ordered inverse spinel zinc orthostannate (P4122), temperature: 600, carriers: holes, doping: 19 / AMSET, without screening, in r2SCAN with spin-orbit coupling / AMSET-calculated hole mobility μ_h at 600 K 1 cm2/V·s / thermoelectric power from AMSET for 10¹⁹ holes/cm³ at 600 K 621 μV/K / AMSET power factor S²σ at optimal hole doping at 600 K 5.4 μW/(cm K²)
SbS2 (C2/m) / AMSET without the carriers' screening of phonons (r2SCAN's bands fitted to HSE06's, with spin-orbit coupling) / AMSET-calculated hole mobility μ_h at 600 K 14 cm2/V·s / AMSET power factor S²σ at optimal hole doping at 600 K 11.2 μW/(cm K²) / thermoelectric power from AMSET for 10¹⁹ holes/cm³ at 600 K 398 μV/K / dimensionless figure of merit at 600 K, optimized over hole concentration, for an assumed phonon thermal conductivity 0.46 / AMSET hole mobility along the second-best axis at 600 K 20 cm2/V·s / hole POP scattering rate at 600 K (undoped crystal) 249.0 per ps
monoclinic Mg2SbN3 (C2/m), temperature: 600, bands: hse06, carriers: holes, doping: 19 / AMSET without the carriers' screening of phonons (r2SCAN's bands fitted to HSE06's, with spin-orbit coupling) / AMSET-calculated hole mobility μ_h at 600 K 7 cm2/V·s / AMSET hole mobility along the second-best axis at 600 K 8 cm2/V·s / POP share of the total hole scattering rate at 600 K (pure crystal) 90 % / hole POP scattering rate at 600 K (undoped crystal) 190.6 per ps / AMSET-calculated mobility at 600 K for a hole concentration of 10¹⁹ cm⁻³ 6 cm2/V·s / electrical conductivity σ computed with AMSET for 10¹⁹ cm⁻³ hole doping at 600 K 10 S/cm
skutterudite Ge3Ir2Se3 / AMSET without the carriers' screening of phonons (r2SCAN's bands fitted to HSE06's, with spin-orbit coupling) / AMSET-calculated hole mobility μ_h at 600 K 187 cm2/V·s / AMSET power factor S²σ at optimal hole doping at 600 K 9.2 μW/(cm K²) / thermoelectric power from AMSET for 10¹⁹ holes/cm³ at 600 K 193 μV/K / dimensionless figure of merit at 600 K, optimized over hole concentration, for an assumed phonon thermal conductivity 0.41 / AMSET hole mobility along the second-best axis at 600 K 187 cm2/V·s / hole POP scattering rate at 600 K (undoped crystal) 41.1 per ps
monoclinic BiS2 (bismuth disulfide) (C2/m) / AMSET without the carriers' screening of phonons (r2SCAN's bands fitted to HSE06's, with spin-orbit coupling) / AMSET-calculated hole mobility μ_h at 600 K 18 cm2/V·s / AMSET power factor S²σ at optimal hole doping at 600 K 17.3 μW/(cm K²) / thermoelectric power from AMSET for 10¹⁹ holes/cm³ at 600 K 422 μV/K / dimensionless figure of merit at 600 K, optimized over hole concentration, for an assumed phonon thermal conductivity 0.70 / AMSET hole mobility along the second-best axis at 600 K 25 cm2/V·s / hole POP scattering rate at 600 K (undoped crystal) 190.3 per ps
Cu2SiSe3 (Cc) / AMSET without the carriers' screening of phonons (r2SCAN's bands fitted to HSE06's, with spin-orbit coupling) / AMSET-calculated hole mobility μ_h at 600 K 44 cm2/V·s / AMSET power factor S²σ at optimal hole doping at 600 K 27.4 μW/(cm K²) / thermoelectric power from AMSET for 10¹⁹ holes/cm³ at 600 K 429 μV/K / dimensionless figure of merit at 600 K, optimized over hole concentration, for an assumed phonon thermal conductivity 0.92 / AMSET hole mobility along the second-best axis at 600 K 21 cm2/V·s / hole POP scattering rate at 600 K (undoped crystal) 51.8 per ps
orthorhombic In4Te3 (tetraindium tritelluride) (Pnnm) / AMSET without the carriers' screening of phonons (r2SCAN's bands fitted to HSE06's, with spin-orbit coupling) / AMSET-calculated hole mobility μ_h at 600 K 73 cm2/V·s / AMSET power factor S²σ at optimal hole doping at 600 K 4.9 μW/(cm K²) / thermoelectric power from AMSET for 10¹⁹ holes/cm³ at 600 K 217 μV/K / dimensionless figure of merit at 600 K, optimized over hole concentration, for an assumed phonon thermal conductivity 0.26 / AMSET hole mobility along the second-best axis at 600 K 47 cm2/V·s / hole POP scattering rate at 600 K (undoped crystal) 83.1 per ps
LaZnPO (P4/nmm) / AMSET without the carriers' screening of phonons (r2SCAN's bands fitted to HSE06's, with spin-orbit coupling) / AMSET-calculated hole mobility μ_h at 600 K 12 cm2/V·s / AMSET power factor S²σ at optimal hole doping at 600 K 11.7 μW/(cm K²) / thermoelectric power from AMSET for 10¹⁹ holes/cm³ at 600 K 419 μV/K / dimensionless figure of merit at 600 K, optimized over hole concentration, for an assumed phonon thermal conductivity 0.47 / AMSET hole mobility along the second-best axis at 600 K 17 cm2/V·s / hole POP scattering rate at 600 K (undoped crystal) 212.6 per ps
monoclinic KTiPSe5 (C2/m) / AMSET without the carriers' screening of phonons (r2SCAN's bands fitted to HSE06's, with spin-orbit coupling) / AMSET-calculated hole mobility μ_h at 600 K 1 cm2/V·s / AMSET power factor S²σ at optimal hole doping at 600 K 2.9 μW/(cm K²) / thermoelectric power from AMSET for 10¹⁹ holes/cm³ at 600 K 515 μV/K / dimensionless figure of merit at 600 K, optimized over hole concentration, for an assumed phonon thermal conductivity 0.16 / AMSET hole mobility along the second-best axis at 600 K 1 cm2/V·s / hole POP scattering rate at 600 K (undoped crystal) 495.9 per ps
orthorhombic KCuZrS3 (Cmcm) / AMSET without the carriers' screening of phonons (r2SCAN's bands fitted to HSE06's, with spin-orbit coupling) / AMSET-calculated hole mobility μ_h at 600 K 6 cm2/V·s / AMSET power factor S²σ at optimal hole doping at 600 K 3.5 μW/(cm K²) / thermoelectric power from AMSET for 10¹⁹ holes/cm³ at 600 K 381 μV/K / dimensionless figure of merit at 600 K, optimized over hole concentration, for an assumed phonon thermal conductivity 0.19 / AMSET hole mobility along the second-best axis at 600 K 5 cm2/V·s / hole POP scattering rate at 600 K (undoped crystal) 411.4 per ps
tetragonal NaGaTe2 (I4/mcm) / AMSET without the carriers' screening of phonons (r2SCAN's bands fitted to HSE06's, with spin-orbit coupling) / AMSET-calculated hole mobility μ_h at 600 K 12 cm2/V·s / AMSET power factor S²σ at optimal hole doping at 600 K 9.1 μW/(cm K²) / thermoelectric power from AMSET for 10¹⁹ holes/cm³ at 600 K 415 μV/K / dimensionless figure of merit at 600 K, optimized over hole concentration, for an assumed phonon thermal conductivity 0.42 / AMSET hole mobility along the second-best axis at 600 K 13 cm2/V·s / hole POP scattering rate at 600 K (undoped crystal) 233.3 per ps
rhombohedral Bi4Te3S3 (R3m) / AMSET without the carriers' screening of phonons (r2SCAN's bands fitted to HSE06's, with spin-orbit coupling) / AMSET-calculated hole mobility μ_h at 600 K 24 cm2/V·s / AMSET power factor S²σ at optimal hole doping at 600 K 5.1 μW/(cm K²) / thermoelectric power from AMSET for 10¹⁹ holes/cm³ at 600 K 118 μV/K / dimensionless figure of merit at 600 K, optimized over hole concentration, for an assumed phonon thermal conductivity 0.21 / AMSET hole mobility along the second-best axis at 600 K 31 cm2/V·s / hole POP scattering rate at 600 K (undoped crystal) 146.8 per ps
tetragonal Au4SiO4 (P42/n) / AMSET without the carriers' screening of phonons (r2SCAN's bands fitted to HSE06's, with spin-orbit coupling) / AMSET-calculated hole mobility μ_h at 600 K 7 cm2/V·s / AMSET power factor S²σ at optimal hole doping at 600 K 10.5 μW/(cm K²) / thermoelectric power from AMSET for 10¹⁹ holes/cm³ at 600 K 516 μV/K / dimensionless figure of merit at 600 K, optimized over hole concentration, for an assumed phonon thermal conductivity 0.50 / AMSET hole mobility along the second-best axis at 600 K 8 cm2/V·s / hole POP scattering rate at 600 K (undoped crystal) 66.0 per ps
tetragonal KLiTe (P4/nmm) / AMSET without the carriers' screening of phonons (r2SCAN's bands fitted to HSE06's, with spin-orbit coupling) / AMSET-calculated hole mobility μ_h at 600 K 4 cm2/V·s / AMSET power factor S²σ at optimal hole doping at 600 K 2.3 μW/(cm K²) / thermoelectric power from AMSET for 10¹⁹ holes/cm³ at 600 K 407 μV/K / dimensionless figure of merit at 600 K, optimized over hole concentration, for an assumed phonon thermal conductivity 0.13 / AMSET hole mobility along the second-best axis at 600 K 5 cm2/V·s / hole POP scattering rate at 600 K (undoped crystal) 462.9 per ps
tetragonal thallium indium diselenide (I4/mcm) / AMSET without the carriers' screening of phonons (r2SCAN's bands fitted to HSE06's, with spin-orbit coupling) / AMSET-calculated hole mobility μ_h at 600 K 11 cm2/V·s / AMSET power factor S²σ at optimal hole doping at 600 K 2.9 μW/(cm K²) / thermoelectric power from AMSET for 10¹⁹ holes/cm³ at 600 K 312 μV/K / dimensionless figure of merit at 600 K, optimized over hole concentration, for an assumed phonon thermal conductivity 0.15 / AMSET hole mobility along the second-best axis at 600 K 14 cm2/V·s / hole POP scattering rate at 600 K (undoped crystal) 342.4 per ps
monoclinic Sr3Al2As4 (C2/c) / AMSET without the carriers' screening of phonons (r2SCAN's bands fitted to HSE06's, with spin-orbit coupling) / AMSET-calculated hole mobility μ_h at 600 K 23 cm2/V·s / AMSET power factor S²σ at optimal hole doping at 600 K 3.8 μW/(cm K²) / thermoelectric power from AMSET for 10¹⁹ holes/cm³ at 600 K 283 μV/K / dimensionless figure of merit at 600 K, optimized over hole concentration, for an assumed phonon thermal conductivity 0.20 / AMSET hole mobility along the second-best axis at 600 K 13 cm2/V·s / hole POP scattering rate at 600 K (undoped crystal) 171.6 per ps
monoclinic Cu2MgSiSe2S2 (C2) / AMSET without the carriers' screening of phonons (r2SCAN's bands fitted to HSE06's, with spin-orbit coupling) / AMSET-calculated hole mobility μ_h at 600 K 9 cm2/V·s / AMSET power factor S²σ at optimal hole doping at 600 K 18.8 μW/(cm K²) / thermoelectric power from AMSET for 10¹⁹ holes/cm³ at 600 K 507 μV/K / dimensionless figure of merit at 600 K, optimized over hole concentration, for an assumed phonon thermal conductivity 0.65 / AMSET hole mobility along the second-best axis at 600 K 10 cm2/V·s / hole POP scattering rate at 600 K (undoped crystal) 139.9 per ps
rhombohedral CdAlBiTe (R3m) / AMSET without the carriers' screening of phonons (r2SCAN's bands fitted to HSE06's, with spin-orbit coupling) / AMSET-calculated hole mobility μ_h at 600 K 303 cm2/V·s / AMSET power factor S²σ at optimal hole doping at 600 K 12.5 μW/(cm K²) / thermoelectric power from AMSET for 10¹⁹ holes/cm³ at 600 K 203 μV/K / dimensionless figure of merit at 600 K, optimized over hole concentration, for an assumed phonon thermal conductivity 0.47 / AMSET hole mobility along the second-best axis at 600 K 434 cm2/V·s / hole POP scattering rate at 600 K (undoped crystal) 30.1 per ps
tetragonal Sr4BiNTe (P4/nmm), temperature: 600, bands: hse06, carriers: holes, doping: 19 / AMSET without the carriers' screening of phonons (r2SCAN's bands fitted to HSE06's, with spin-orbit coupling) / AMSET-calculated hole mobility μ_h at 600 K 8 cm2/V·s / AMSET hole mobility along the second-best axis at 600 K 11 cm2/V·s / POP share of the total hole scattering rate at 600 K (pure crystal) 99 % / hole POP scattering rate at 600 K (undoped crystal) 288.3 per ps / AMSET-calculated mobility at 600 K for a hole concentration of 10¹⁹ cm⁻³ 7 cm2/V·s / electrical conductivity σ computed with AMSET for 10¹⁹ cm⁻³ hole doping at 600 K 11 S/cm
monoclinic Sr2SiS4 (P21/m) / AMSET without the carriers' screening of phonons (r2SCAN's bands fitted to HSE06's, with spin-orbit coupling) / AMSET-calculated hole mobility μ_h at 600 K 1 cm2/V·s / AMSET power factor S²σ at optimal hole doping at 600 K 2.3 μW/(cm K²) / thermoelectric power from AMSET for 10¹⁹ holes/cm³ at 600 K 480 μV/K / dimensionless figure of merit at 600 K, optimized over hole concentration, for an assumed phonon thermal conductivity 0.12 / AMSET hole mobility along the second-best axis at 600 K 0.0 cm2/V·s / hole POP scattering rate at 600 K (undoped crystal) 1095.1 per ps
stannite Cu2ZnSiTe4 / AMSET without the carriers' screening of phonons (r2SCAN's bands fitted to HSE06's, with spin-orbit coupling) / AMSET-calculated hole mobility μ_h at 600 K 111 cm2/V·s / AMSET power factor S²σ at optimal hole doping at 600 K 29.6 μW/(cm K²) / thermoelectric power from AMSET for 10¹⁹ holes/cm³ at 600 K 349 μV/K / dimensionless figure of merit at 600 K, optimized over hole concentration, for an assumed phonon thermal conductivity 0.98 / AMSET hole mobility along the second-best axis at 600 K 109 cm2/V·s / hole POP scattering rate at 600 K (undoped crystal) 30.0 per ps
monoclinic Cu2ZnSiTeS3 (Cm) / AMSET without the carriers' screening of phonons (r2SCAN's bands fitted to HSE06's, with spin-orbit coupling) / AMSET-calculated hole mobility μ_h at 600 K 15 cm2/V·s / AMSET power factor S²σ at optimal hole doping at 600 K 19.6 μW/(cm K²) / thermoelectric power from AMSET for 10¹⁹ holes/cm³ at 600 K 494 μV/K / dimensionless figure of merit at 600 K, optimized over hole concentration, for an assumed phonon thermal conductivity 0.81 / AMSET hole mobility along the second-best axis at 600 K 7 cm2/V·s / hole POP scattering rate at 600 K (undoped crystal) 130.1 per ps
monoclinic Ag2Ga2Se3S (C2) / AMSET without the carriers' screening of phonons (r2SCAN's bands fitted to HSE06's, with spin-orbit coupling) / AMSET-calculated hole mobility μ_h at 600 K 11 cm2/V·s / AMSET power factor S²σ at optimal hole doping at 600 K 7.2 μW/(cm K²) / thermoelectric power from AMSET for 10¹⁹ holes/cm³ at 600 K 399 μV/K / dimensionless figure of merit at 600 K, optimized over hole concentration, for an assumed phonon thermal conductivity 0.32 / AMSET hole mobility along the second-best axis at 600 K 10 cm2/V·s / hole POP scattering rate at 600 K (undoped crystal) 163.6 per ps
antiperovskite Ca3SbN / AMSET without the carriers' screening of phonons (r2SCAN's bands fitted to HSE06's, with spin-orbit coupling) / AMSET-calculated hole mobility μ_h at 600 K 48 cm2/V·s / AMSET power factor S²σ at optimal hole doping at 600 K 5.5 μW/(cm K²) / thermoelectric power from AMSET for 10¹⁹ holes/cm³ at 600 K 252 μV/K / dimensionless figure of merit at 600 K, optimized over hole concentration, for an assumed phonon thermal conductivity 0.27 / AMSET hole mobility along the second-best axis at 600 K 48 cm2/V·s / hole POP scattering rate at 600 K (undoped crystal) 123.1 per ps
tetragonal Ga2GeTe (I-42d) / AMSET without the carriers' screening of phonons (r2SCAN's bands fitted to HSE06's, with spin-orbit coupling) / AMSET-calculated hole mobility μ_h at 600 K 124 cm2/V·s / AMSET power factor S²σ at optimal hole doping at 600 K 32.9 μW/(cm K²) / thermoelectric power from AMSET for 10¹⁹ holes/cm³ at 600 K 333 μV/K / dimensionless figure of merit at 600 K, optimized over hole concentration, for an assumed phonon thermal conductivity 0.95 / AMSET hole mobility along the second-best axis at 600 K 126 cm2/V·s / hole POP scattering rate at 600 K (undoped crystal) 30.5 per ps
Lu2S3 (R-3c) / AMSET without the carriers' screening of phonons (r2SCAN's bands fitted to HSE06's, with spin-orbit coupling) / AMSET-calculated hole mobility μ_h at 600 K 5 cm2/V·s / AMSET power factor S²σ at optimal hole doping at 600 K 4.1 μW/(cm K²) / thermoelectric power from AMSET for 10¹⁹ holes/cm³ at 600 K 411 μV/K / dimensionless figure of merit at 600 K, optimized over hole concentration, for an assumed phonon thermal conductivity 0.21 / AMSET hole mobility along the second-best axis at 600 K 5 cm2/V·s / hole POP scattering rate at 600 K (undoped crystal) 329.8 per ps
CdZnTeSe (R3m) / AMSET without the carriers' screening of phonons (r2SCAN's bands fitted to HSE06's, with spin-orbit coupling) / AMSET-calculated hole mobility μ_h at 600 K 31 cm2/V·s / AMSET power factor S²σ at optimal hole doping at 600 K 9.2 μW/(cm K²) / thermoelectric power from AMSET for 10¹⁹ holes/cm³ at 600 K 315 μV/K / dimensionless figure of merit at 600 K, optimized over hole concentration, for an assumed phonon thermal conductivity 0.34 / AMSET hole mobility along the second-best axis at 600 K 42 cm2/V·s / hole POP scattering rate at 600 K (undoped crystal) 113.3 per ps
tetragonal Al2GeTe (I-42d) / AMSET without the carriers' screening of phonons (r2SCAN's bands fitted to HSE06's, with spin-orbit coupling) / AMSET-calculated hole mobility μ_h at 600 K 68 cm2/V·s / AMSET power factor S²σ at optimal hole doping at 600 K 29.8 μW/(cm K²) / thermoelectric power from AMSET for 10¹⁹ holes/cm³ at 600 K 375 μV/K / dimensionless figure of merit at 600 K, optimized over hole concentration, for an assumed phonon thermal conductivity 0.86 / AMSET hole mobility along the second-best axis at 600 K 73 cm2/V·s / hole POP scattering rate at 600 K (undoped crystal) 42.1 per ps
BaSi2-type barium digermanide, temperature: 600, bands: hse06, carriers: holes, doping: 19 / AMSET without the carriers' screening of phonons (r2SCAN's bands fitted to HSE06's, with spin-orbit coupling) / AMSET-calculated hole mobility μ_h at 600 K 22 cm2/V·s / AMSET hole mobility along the second-best axis at 600 K 15 cm2/V·s / POP share of the total hole scattering rate at 600 K (pure crystal) 98 % / hole POP scattering rate at 600 K (undoped crystal) 130.0 per ps / AMSET-calculated mobility at 600 K for a hole concentration of 10¹⁹ cm⁻³ 19 cm2/V·s / electrical conductivity σ computed with AMSET for 10¹⁹ cm⁻³ hole doping at 600 K 31 S/cm
cubic AcAs (Fm-3m), temperature: 600, carriers: holes, doping: 19 / AMSET, without screening, in r2SCAN with spin-orbit coupling / AMSET-calculated hole mobility μ_h at 600 K 32 cm2/V·s / thermoelectric power from AMSET for 10¹⁹ holes/cm³ at 600 K 142 μV/K / AMSET power factor S²σ at optimal hole doping at 600 K 26.9 μW/(cm K²)
monoclinic Mg3SeS2 (Cc) / AMSET without the carriers' screening of phonons (r2SCAN's bands fitted to HSE06's, with spin-orbit coupling) / AMSET-calculated hole mobility μ_h at 600 K 1 cm2/V·s / AMSET power factor S²σ at optimal hole doping at 600 K 3.5 μW/(cm K²) / thermoelectric power from AMSET for 10¹⁹ holes/cm³ at 600 K 532 μV/K / dimensionless figure of merit at 600 K, optimized over hole concentration, for an assumed phonon thermal conductivity 0.19 / AMSET hole mobility along the second-best axis at 600 K 1 cm2/V·s / hole POP scattering rate at 600 K (undoped crystal) 410.5 per ps
tetragonal HgBeS2 (I-42d) / AMSET without the carriers' screening of phonons (r2SCAN's bands fitted to HSE06's, with spin-orbit coupling) / AMSET-calculated hole mobility μ_h at 600 K 4 cm2/V·s / AMSET power factor S²σ at optimal hole doping at 600 K 9.5 μW/(cm K²) / thermoelectric power from AMSET for 10¹⁹ holes/cm³ at 600 K 479 μV/K / dimensionless figure of merit at 600 K, optimized over hole concentration, for an assumed phonon thermal conductivity 0.39 / AMSET hole mobility along the second-best axis at 600 K 4 cm2/V·s / hole POP scattering rate at 600 K (undoped crystal) 364.0 per ps